Computed values

wurtzite AlN with Zn on 6.25% of the cation sites and Mo on 2.08% of the cation sites, stress-free, one quasi-random Al44Zn3MoN48 cell by DFT-PBEsol (remark: not checked against measurements) => a 3.130 Å, c-axis lattice constant 5.000 Å
BaCu2Ga (space group R-3m) by RPBE => lattice parameter a (hexagonal setting) 4.387 Å, hexagonal lattice constant c 17.312 Å
wurtzite GaN containing 8.33 at.% yttrium relative to total cations, (0001) film, ε_xx = ε_yy = +2%, single SQS cell (Ga44Y4N48) by r2SCAN+rVV10 (remark: not checked against measurements) => a 3.296 Å, c-axis lattice constant 5.143 Å
orthorhombic Pca2_1 Hf0.5Zr0.5O2:Sc (6.25% of cation sites) with compensating vacancies on 1.56% and additional uncompensated vacancies on 1.56% of the O sites, fully relaxed, single Hf15Zr15Sc2O62 SQS by r2SCAN+rVV10 (remark: not checked against measurements) => a 5.244 Å, cell parameter b 5.039 Å, c-axis lattice constant 5.066 Å
wurtzite Al0.75Sc0.25N with Y on 12.5% of the cation sites, stress-free, one quasi-random Al30Sc12Y6N48 cell by DFT-PBEsol (remark: not checked against measurements) => a 3.328 Å, c-axis lattice constant 5.002 Å
A15 Mo3Ge (space group Pm-3n, no. 223) by DFT-r2SCAN => lattice constant a 4.9336 Å; vs measured: a = 4.933 Å (A15)
wurtzite-structure Al0.67Sc0.33N with 12.5% anion-site occupancy by oxygen and 4.17% charge-compensating metal-site vacancies, fully relaxed, single Al30Sc16N42O6 SQS by r2SCAN+rVV10 (remark: not checked against measurements) => a 3.271 Å, c-axis lattice constant 4.958 Å
zinc- and germanium-codoped wurtzite AlN, with 12.5% and 12.5% of cation sites occupied, respectively, fully relaxed, single Al36Zn6Ge6N48 SQS by DFT-r2SCAN (remark: not checked against measurements) => a 3.128 Å, c-axis lattice constant 5.045 Å
MoSi2 (space group I4/mmm) by DFT-r2SCAN => lattice constant a 3.202 Å, c lattice constant 7.819 Å; vs measured: a = 3.19, c = 7.83 Å (C11b)
Pca2₁ Hf0.5Zr0.5O2 with 3.12% Ba on cation sites, compensated by vacancies on 1.56% of O sites, (001) film, ε_xx = ε_yy = -3%, single SQS cell (Zr16Hf15BaO63) by DFT (LDA) (remark: not checked against measurements) => a 5.061 Å, cell parameter b 4.849 Å, c-axis lattice constant 5.152 Å
In/Nb co-substituted Pca2₁ ZrO2 (In on 12.5% of cation sites, Nb on 12.5% of cation sites), fully relaxed, single Zr24In4Nb4O64 SQS by DFT-r2SCAN (remark: not checked against measurements) => a 5.296 Å, cell parameter b 5.053 Å, c-axis lattice constant 5.094 Å
Pca2₁ Hf0.5Zr0.5O2 with 12.5% In on cation sites, compensated by vacancies on 3.12% of O sites, fully relaxed, single Hf14Zr14In4O62 SQS by DFT-PBEsol (remark: not checked against measurements) => a 5.235 Å, cell parameter b 5.053 Å, c-axis lattice constant 5.096 Å
TiO2 in its rutile form, (100) film strained 25% of the way to the lattice of SnO2, space group Pnn2, the ideal rutile cell's axes by DFT (LDA) (remark: not checked against measurements) => lattice constant a 4.463 Å, unit-cell edge length b 4.595 Å, c lattice parameter 2.987 Å, volume per formula unit 30.63 Å^3
polar orthorhombic (Pca21) ZrO2 with Ti on 18.8% of the cation sites, fully relaxed, single Zr26Ti6O64 SQS by r2SCAN+rVV10 (remark: not checked against measurements) => a 5.267 Å, cell parameter b 4.998 Å, c-axis lattice constant 5.042 Å
Pca2₁ Hf0.5Zr0.5O2 with 3.12% Sr on cation sites, compensated by vacancies on 1.56% of O sites, (111) film, ε_xx = ε_yy = -1%, single SQS cell (Zr16Hf15SrO63) by DFT-PBEsol (remark: not checked against measurements) => a 5.229 Å, cell parameter b 5.025 Å, c-axis lattice constant 5.064 Å
Sc-substituted perovskite SrTiO3 (1 Sc_Ti + 1 H_i per 4 f.u.), lowest-energy configuration found, zero stress, space group P1, pseudocubic axes with a ≤ b ≤ c by r2SCAN+rVV10 (remark: not checked against measurements) => lattice constant a 3.860 Å, unit-cell edge length b 3.940 Å, c lattice parameter 4.059 Å, volume per formula unit 61.72 Å^3, average cation–anion–cation bond angle between linked octahedra 166.9 °, largest deviation of α, β or γ from 90° 0.1 °